Q: What does an optimally tuned hybrid (PBE-based, with a spin-orbit correction) give for TlAlF₄ in No. 140?
A: The calculated direct–fundamental bandgap difference (optimally tuned hybrid functional) is 0.14 eV.

Task: estimate the r2SCAN result for V₂SiC in No. 194.
Answer: cell volume per atom 11.2 Å³/atom

Task: estimate the r2SCAN result for CoS in No. 136.
Answer: largest atom-resolved magnetic moment 2.12 μ_B, saturation magnetisation μ_0M_s 0.00 T and energy of the lowest non-ferromagnetic order relative to the ferromagnetic state -202 meV per magnetic atom

Task: estimate the PBE result for MnVCl6 in Fdd2.
Answer: enthalpy of formation -1.16 eV per atom

Task: estimate the r2SCAN+rVV10 result for BaSrPb in No. 62.
Answer: K0 25 GPa

Task: estimate the r2SCAN result for Lu3BO6 in Cmc21.
Answer: calculated smallest direct gap 5.18 eV

Q: What does r2SCAN+rVV10 give for Cs₂Re₂Se₅ in No. 167?
A: The mass density is 5.90 g cm⁻³, the decomposition energy (negative if stable) is 15 meV/atom and the cohesive energy Ec is 4.29 eV per atom.

Task: estimate the HSE06 result for ScAsO3 in R3c.
Answer: calculated E_gap 2.15 eV